We ran r²SCAN+rVV10 on CH3NH3SnBr3 [Pm] and found that its hole DOS effective mass is 0.12 m_0, its VB effective density of states at 300 K is 1e+18 cm⁻³ and its energy separation between the two highest valence bands is 2.45 eV.
When TaVW2 [Fm-3m] is calculated with r2SCAN, the free-carrier plasma frequency is 7.62 eV, the √⟨v_F²⟩ is 6.42 ×10⁵ m/s and the product of electrical resistivity ρ and carrier mean free path λ is 6.30 ×10⁻¹⁶ Ω m².
We ran r²SCAN+U on LaBiMn2O6 [Pmc21] and found that its La 5d orbital occupancy per atom is 1.2, its La 5d-band center vs. VBM (occupied states) is -4.07 eV, its La 4f orbital occupancy per atom is 0.2, its La 4f-band center vs. VBM (occupied states) is -3.07 eV, its Bi 6s orbital occupancy per atom is 1.8 and its Bi 6s-band center vs. VBM (occupied states) is -9.45 eV.
When BaMnCoAs2 [I-4m2] is calculated with r2SCAN, the zz component of the Ba electric-field-gradient tensor in its principal axis system is 5.94 ×10²¹ V/m², the asymmetry parameter of the electric field gradient at Ba is 0.32, the absolute value of the nuclear quadrupole coupling constant of barium is 33.9 MHz, the highest-frequency Ba NQR line is 17.2 MHz, the zz component of the Mn electric-field-gradient tensor in its principal axis system is 2.44 ×10²¹ V/m² and the asymmetry parameter of the electric field gradient at Mn is 0.29.
When Nb4BC2 [Cmcm] is calculated with r2SCAN, the reflectance at 450 nm is 47 %, the reflectance at 550 nm is 53 %, the reflectance at 633 nm is 58 % and the reflectance at 650 nm is 58 %.
We ran r2SCAN on Y2AuGa3 [Cm] and found that its ΔH_f is -0.81 eV per atom.
When Nd5As2O10Cl [C2/m] is calculated with r2SCAN (remark: 4f levels left out), the first-order pressure coefficient of the electronic gap is 10.7 meV/GPa, the calculated hydrostatic deformation potential of the gap (dE_g/dlnV) is -1.01 eV, the calculated hydrostatic deformation potential of the lowest direct gap (dE/d ln V) is -2.58 eV and the modulus of hydrostatic compression is 94.8 GPa.
When RbCdAuS2 [P2/c] is calculated with r²SCAN+rVV10, the distance to the convex hull is 3 meV per atom, the crystal binding energy relative to isolated atoms is 3.26 eV per atom, the D_calc is 5.72 g/cm3 and the formation energy per atom including spin-orbit coupling is -0.825 eV per atom.
When Ti2Ta4C3S3 [C2/c] is calculated with r2SCAN, the calculated band gap with SOC is 0.00 eV.
When CaNi5Ge2 [Immm] is calculated with r2SCAN, the nearest-neighbour bond length d(Ni–Ge) is 2.29 angstrom and the nearest-neighbour bond length d(Ca–Ge) is 2.93 angstrom.
We ran r2SCAN on Zr2Mn2C3 [C2/m] and found that its cell volume per atom is 12.3 A^3/atom.
When TlIn2AcBr6 [R3] is calculated with HSE06, the calculated minimum direct band gap is 3.48 eV, the calculated band gap with SOC is 3.23 eV and the calculated min. direct gap (incl. SOC) is 3.31 eV.